First-principles data

## TaF2 adsorbed on the N termination of epsilon-TaN(10-11)
rev-vdW-DF2 results
shortest bond from adsorbate Ta to surface N: 1.95 Å
shortest bond from adsorbate Ta to surface Ta: 2.82 Å
shortest bond from adsorbate F to surface Ta: 2.10 Å
longest Ta-F bond length within the adsorbate: 2.09 Å